Crystal	Symmetry	Case	Method	Remark	Energy of substitution [eV]
Pd2NiSn4	R-3m	antimony substituting for tin (7-fold site), sublattice concentration 1/16	rev-vdW-DF2	doubtful: it includes the strain energy of another functional's geometry	0.18
Ba3ZrTa2O9	P4/mmm	nitrogen substituting for oxygen (site 2 of 4), sublattice concentration 1/18	SevenNet-l3i5 (machine-learned potential)	-	2.33
Mg3Sc12Zr	P4/mmm	La substituting for Sc (site 2 of 5), 1 in 24	SevenNet-0 (machine-learned potential)	-	0.58
CaRh3Ga2	P6/mmm	zinc substituting for gallium, sublattice concentration 1/12	DFT-HSE06	-	1.15
ZrS2I2	-	selenium substituting for iodine in a sheet, sublattice concentration 1/12	DFT-r2SCAN	-	1.46
Ta2NbWSe8	Pmm2	phosphorus substituting for selenium (next to 1 Ta and 2 W), sublattice concentration 1/16	DFT-HSE06	doubtful: it includes the strain energy of another functional's geometry	1.33
WAlO4	Cmmm	silver substituting for tungsten, sublattice concentration 1/4	PET-OMAD-S (machine-learned potential)	-	5.40
ScSbSe3	-	germanium substituting for antimony in a sheet, sublattice concentration 1/4	SevenNet-l3i5 (machine-learned potential)	-	0.08
inverse spinel nickel gallium oxide	Imma	nitrogen substituting for oxygen (next to 3 Ga and 1 Ni), sublattice concentration 1/16	WC	not the ground state; doubtful: it includes the strain energy of another functional's geometry	2.94
In3Ga5P2As6	P1	zinc substituting for indium (site 3 of 3), sublattice concentration 1/6	DFT-HSE06	doubtful: it includes the strain energy of another functional's geometry	0.67
In4AlAsSb4	P1	Mg substituting for In (site 2 of 4), 1 in 12	optB88-vdW	doubtful: it includes the strain energy of another functional's geometry	-0.17
Pt9ZnSn2	P4/mmm	bismuth substituting for tin, sublattice concentration 1/8	r2SCAN+SOC	doubtful: it includes the strain energy of another functional's geometry	1.66
SiN2	Pa-3	germanium substituting for silicon, sublattice concentration 1/8	LAK	doubtful: it includes the strain energy of another functional's geometry	2.50
Zr3Nb2Sn3	P63/mcm	indium substituting for tin, sublattice concentration 1/12	DFT-HSE06	-	0.63
HfRh6Si4	P-6m2	cobalt substituting for rhodium (5-fold site), sublattice concentration 1/18	DFT-HSE06	-	1.61
HfPd12In3	P4/mmm	platinum substituting for palladium (site 2 of 5), sublattice concentration 1/24	DFT-r2SCAN	-	0.04
Sr6In2NF	Fm-3m	tin substituting for indium, sublattice concentration 1/8	DFT-HSE06	doubtful: it includes the strain energy of another functional's geometry	-1.07
Sn2Si2Ge3	Cm	indium substituting for tin (site 2 of 4), sublattice concentration 1/12	DFT-PBEsol	-	0.31
monoclinic digallium trisulfide	-	antimony substituting for sulfur (site 1 of 3), sublattice concentration 1/24	optB88-vdW	doubtful: it includes the strain energy of another functional's geometry	2.58
MoPt2Cu	P4/mmm	rhenium substituting for molybdenum, sublattice concentration 1/8	DFT-HSE06	-	0.29
InGa3Te3Se	P3m1	Bi substituting for Se, 1 in 4	rev-vdW-DF2	doubtful	1.72
NaGeSb	P63mc	silicon substituting for antimony, sublattice concentration 1/8	PBEsol+D3(BJ)	doubtful: it includes the strain energy of another functional's geometry	0.48
Zr4NbAu3	P4/mmm	tungsten substituting for niobium, sublattice concentration 1/4	r2SCAN+SOC	doubtful: it includes the strain energy of another functional's geometry	0.11
HfPd2In	P4/mmm	aluminum substituting for indium, +1.6% biaxial strain in the (001) plane (indexed on the ordered cell), 1 in 8	DFT-r2SCAN	doubtful: it includes the strain energy of another functional's geometry	-0.02